Compound	Symmetry	System	Functional	Remark	Result
Au2GePSb	Amm2	-	DFT (PBEsol)	-	formation energy 0.18 eV/atom
GaN	-	+1.6% equibiaxial strain in (10-10)	Tersoff (force field)	-	energy relative to the unstrained cell 6.614 meV/atom; mean in-plane stress, positive in tension 5.792 GPa
NaMg14Nb	P-6m2	+3% equibiaxial strain in (11-20)	DFT (PBEsol)	-	density of states within about 0.4 eV of the Fermi level 0.563 states/eV per atom; mean in-plane stress, positive in tension 2.118 GPa
Mg6SiSnGe	Imm2	-	DFT (PBE)	-	lattice constant a 4.624 Å; lattice constant b 6.534 Å; lattice constant c 13.81 Å; density 2.906 g/cm³; mean distance to the nearest neighbour 2.787 Å; shortest distance from Ge to its first shell of neighbours 2.789 Å
Cd3Se2Te	P3m1	-	PBE0	-	theoretical band gap 1.33 eV
Au5Cu3Sn8	P-3m1	-	r2SCAN meta-GGA	doubtful: it includes the strain energy of another functional's geometry	formation energy -0.11 eV/atom
Hg5SSe4	R3m	uniaxial [0001] strain of -1%	r2SCAN meta-GGA	-	volume 28.9 Å³/atom
PtPdAuCd	P2/m	-	DFT (PBEsol)	-	density of states within about 0.2 eV of the Fermi level 0.494 states/eV per atom; mean Fermi velocity 5.842 10⁵ m/s
SnGeSi6	Amm2	+0.8% uniaxial strain along [010]	r2SCAN meta-GGA	-	longest distance from Sn to its first shell of neighbours 2.543 Å; mean transverse strain -0.166 %
Co3Cu	P-6m2	-	EAM (force field)	-	shear modulus (Hill average) 64.03 GPa; Young's modulus (Hill average) 170.0 GPa; elastic constant C11 251.5 GPa; elastic constant C12 139.8 GPa; elastic constant C13 96.53 GPa; elastic constant C33 308.5 GPa
CoNi4Si10	C2/m	-1% biaxial strain in the (001) plane	DFT (PBEsol)	-	longest distance from Ni to its first shell of neighbours 2.351 Å; strain normal to the (001) plane 1.159 %
SnGe2O6	C222	-	r2SCAN meta-GGA	-	formation energy -1.61 eV/atom